Simulation summary

Within r2SCAN+D3(BJ)-ATM, a titanium substitutional on tantalum in Bi1 K4 O12 Ta3 in Im-3m (1-in-6 replacement) (remark: doubtful) is found to have a net spin moment of the cell of 0.188 μB and a largest spin moment on one atom of 0.022 μB.
A titanium substitutional on scandium (next to 1 Pd, 4 Rh and 3 Zn) in Pd1 Rh2 Sc4 Zn1 in R-3m (1-in-16 replacement) was studied in HISS, where its density of states within about 0.4 eV of the Fermi level equals 0.426 states/eV per atom.
Within HSE06, a (101) slab of Ga2 In1 Te4 in I-42m (film thickness 16.3 Å) is found to have a density of states within about 0.2 eV of the Fermi level of 0.377 states/eV per atom.
A neutral antimony vacancy in F6 Pd1 Sb1 in Fm-3m (cell size N_atoms = 32) was studied in HLE17, where its density of states within about 0.4 eV of the Fermi level equals 0.787 states/eV per atom.
A neutral palladium vacancy in Bi1 Mg2 Pd1 in P4/mmm (cell size N_atoms = 32) was studied in optB88-vdW, where its density of states within about 0.4 eV of the Fermi level equals 0.349 states/eV per atom.
Within HSE12, a neutral Mo vacancy (site 3 of 3) in V2W5Mo5 in C2/m (36-atom cell) is found to have a density of states within about 0.4 eV of the Fermi level of 0.387 states/eV per atom.
Within PBEsol, a (11-20) slab of As2 Hg1 K2 Na2 in R-3m (film thickness 5.3 Å) is found to have an electron affinity of 2.15 eV.
Within optB86b-vdW, the (10-10) surface of MgZrSb2 in P-3m1 (14.1 Å film) (remark: doubtful: it includes the strain energy of another functional's geometry) is found to have a surface energy of 0.95 J/m2.
The (11-20) surface of AcScTeO6 in P312 (8.0 Å film) was studied in HSE06, where its ionization energy equals 7.59 eV.
Within r2SCAN+SOC, the (11-20) surface of La2Pd2SiAs in P-6m2 (8.6 Å film) is found to have a work function of 3.75 eV.
A neutral cobalt-on-ruthenium antisite (site 3 of 4) in Al8 Co1 Cu1 Ru6 in P4/mmm (32 atoms per supercell, pure elements as reference) was studied in N12, where its formation energy equals -0.04 eV.
A neutral silicon vacancy in Ca1 Nb1 O7 Si2 in C2 (33 atoms per supercell, pure elements as reference) was studied in HSE06 (remark: doubtful: it includes the strain energy of another functional's geometry), where its formation energy equals 4.27 eV.
PdRhRu12 in P2/m was studied in SG4, where its formation energy equals 0.11 eV/atom.
Within HLE17, a (0001)-oriented film of Al1 Cu1 Mg2 (film thickness ~13 Å, plane indexed on the ordered lattice, Zn replacing the outermost Mg atoms) is found to have a density of states within about 0.2 eV of the Fermi level of 0.312 states/eV per atom.
Within HSE06, In substituting for Cd in RaCd2Sb2 in P-3m1 (1 in 12) (remark: doubtful: it includes the strain energy of another functional's geometry) is found to have a substitution energy of 0.66 eV.
A (101) slab of anatase TiO2 (film thickness 7.0 Å) was studied in PBEsol+DMFT, where its largest lasting moment of a d shell in the paramagnet equals 0.031 μB and its largest instantaneous moment of a d shell equals 1.188 μB.
Within r2SCAN, Hf3 N4 Sc1 in Pm-3m is found to have a density of states within about 0.4 eV of the Fermi level of 0.268 states/eV per atom.
Within rVV10, a freestanding sheet of Hf2 S10 Sn1 Zr2 in C2/m (layer count 2) is found to have a calculated band gap of 0.86 eV.
Within PBEsol, Ga substituting for Co (12-fold site) in Co4Al5Si in P-1 (1 in 12) is found to have a density of states within about 0.4 eV of the Fermi level of 0.579 states/eV per atom.
Within AM05, a (100) slab of Ag1 Ba1 F1 S1 in P4/nmm (film thickness 4.2 Å) is found to have an electron affinity of 2.46 eV.
Within SOGGA11, a neutral ruthenium vacancy (3-fold site) in B1 Ru1 Ta1 in Pmma (cell size N_atoms = 36) is found to have a density of states within about 0.4 eV of the Fermi level of 0.452 states/eV per atom.
Within r2SCAN, the (110) surface of Ca2AgIn in Fm-3m (10.5 Å film) is found to have a surface energy of 0.65 J/m2.
Within r2SCAN+rVV10, a (100) slab of K3 O4 V1 in I-42m (film thickness 13.9 Å) is found to have an electron affinity of 1.58 eV.
Within AM05, Zn4P2BrCl in I-4 is found to have a bulk modulus of 46 GPa.